According to DFT-PBEsol, a (110) film of Cs$_{2}$LiFeCl$_{6}$ (thickness ≈ 14 Å) (remark: not the ground state) has a unit-cell edge length a of 7.071 angstrom, a unit-cell parameter b of 10.00 angstrom, a nearest-neighbor distance averaged over all atoms of 2.581 angstrom and a z$_{max}$ − z$_{min}$ of the atomic positions of 13.93 angstrom. According to DFT-PBEsol, an Al-on-Fe substitution (Al$_{Fe}$) in Fe$_{2}$GaSi [P4/mmm] (1 in every 16 substituted) has a D(E) averaged from about 0.4 eV below to about 0.4 eV above E$_{F}$ of 0.772 states/eV per atom and a max. atomic spin moment m$_{s}$ of 0.000 Bohr magnetons. At the r²SCAN+D3(BJ)-ATM+SOC level, a Sb-on-Si substitution (Sb$_{Si}$) (site 3 of 3) in Nb$_{2}$Si$_{3}$C$_{5}$ [P3m1] (Sb doping level: 8.33%) shows a D(E) averaged from about 0.4 eV below to about 0.4 eV above E$_{F}$ of 0.323 states/eV per atom. According to PET-OMat-S (machine-learned potential), a Hg-on-Zn substitution (Hg$_{Zn}$) (site 1 of 3) in MgZn$_{3}$S$_{4}$ [Cm] (1 in every 12 substituted) has a substitution energy of 1.49 eV. According to rev-vdW-DF2, Hf$_{2}$Au$_{3}$ [P4/nmm] has a D(E) averaged from about 0.2 eV below to about 0.2 eV above E$_{F}$ of 0.330 states/eV per atom. According to HSE03, RhNi$_{4}$Al$_{5}$ [P4/mmm] has a D(E) averaged from about 0.2 eV below to about 0.2 eV above E$_{F}$ of 0.301 states/eV per atom. At the DFT-PBEsol level, VIr$_{4}$Ga$_{3}$ [C2/m] (remark: doubtful: it relaxed to a cell whose proportions differ from the given one's by over 8%) shows a D(E) averaged from about 0.4 eV below to about 0.4 eV above E$_{F}$ of 0.478 states/eV per atom, a spin polarisation of the electronic states near the Fermi level of 21.98 % and a max. atomic spin moment m$_{s}$ of 0.297 Bohr magnetons. According to DFT-r2SCAN, a neutral O interstitial in SnZnSe2 [Pmmn] (32-atom cell, from the pure elements) has an energy of formation of -0.82 eV. According to BEEF-vdW, BaPbRhGe2 [Fmm2] has a D(E) averaged from about 0.4 eV below to about 0.4 eV above E$_{F}$ of 0.474 states/eV per atom. According to PET-OMat-S (machine-learned potential), Cr$_{4}$SnS$_{8}$ [F$\bar{4}$3m] has a V/N of 20.1 Å^3/atom. According to DFT-r2SCAN, Sc6P3Sb2Bi [C2/m] has a formation energy per atom of -1.33 eV/atom. According to rMS-RPBEl, a Bi-on-Si substitution (Bi$_{Si}$) in Mn$_{3}$Fe$_{2}$Si$_{3}$ [P6$_{3}$/mcm] (Bi doping level: 8.33%) has a D(E) averaged from about 0.4 eV below to about 0.4 eV above E$_{F}$ of 0.549 states/eV per atom, a spin polarisation of the electronic states near the Fermi level of -38.19 %, a cell spin magnetic moment of 50.04 Bohr magnetons and a max. atomic spin moment m$_{s}$ of 3.361 Bohr magnetons.